Calculated properties

We ran r2SCAN meta-GGA on tetragonal RbSrTaO4 (space group No. 129) and found that its magnetic moment is 0.00 μB/atom.
When Sr3Rh(CN)3 (space group P63/m) is calculated with HSE06 hybrid DFT, the computed direct band gap is 1.81 eV.